First-principles data

Within r²SCAN+rVV10, acetic acid adsorbed on bare wurtzite ZnO(10-10) (coverage 0.75 per nm², reacted: split into C2H3O2 (on Zn) and H (on O), 1 O-H bond opened) is found to have a shortest bond from adsorbate O to surface Zn of 1.93 Å and a shortest bond from adsorbate H to surface O of 0.96 Å.
HCOOH on unpassivated amorphous InGaZnO4 (molecular adsorbate, areal density 0.86 nm⁻²) was studied in r²SCAN+rVV10 (remark: one small patch, and a learned potential made the glass; at best metastable, as a reacted form is lower in r2SCAN+rVV10), where its shortest bond from adsorbate O to surface Zn equals 2.01 Å, its shortest hydrogen bond (O-H···O, from the adsorbate's H to the acceptor) equals 1.61 Å, its largest change in C-O bond length on adsorption equals -0.059 Å, its largest change in O-H bond length on adsorption equals 0.059 Å and its largest change in C-H bond length on adsorption equals -0.004 Å.